Simulation summary

DFT-r2SCAN gives an H atom (of a hydroxyl; nearest O at 0.972 and 1.93 Å; its O has Ga at 1.94 Å (which has 6 O), Ga at 2.07 Å (5 O), Zn at 2.50 Å (5 O)) at interstitial H (charge -1; as a hydroxyl; nearest metals Ga at 2.4 Å, Ga at 2.5 Å, Zn at 2.5 Å, Ga at 2.6 Å and In at 2.7 Å) in amorphous InGaZnO4 (cooled at 3 K/ps) (remark: such values missed their lab check, which had only other elements; a learned potential made the glass; metals trap two of the electrons, and in HSE06 such forms are almost never as stable as charge +1; includes a lasting rearrangement of the glass) a nuclear quadrupole coupling constant C_Q of ²H of 0.267 MHz and a quadrupole asymmetry parameter η of 0.03.
r²SCAN+rVV10 predicts that the ligand transfer F* + Hacac → acac* + HF, which hands acac to a top Si atom (originally bonded to 3 O and 1 F) on alpha-cristobalite SiO2 (101) surface bearing 4.9 F per square nanometre (periodic surface cell, 1.63 nm² in area) (remark: this method missed its lab check on barriers) has an activation barrier relative to the adsorbed state of 1.23 eV, a transition-state energy relative to the separated reactants of 0.67 eV and an E_TS − E_products(ads) of 0.34 eV.